Calculated properties

When cubic AlAs (110) (14.2 Å thick layer) is calculated with PET-MAD-S 1.6+D3(BJ) (machine-learned potential), the surface energy is 1.00 J/m².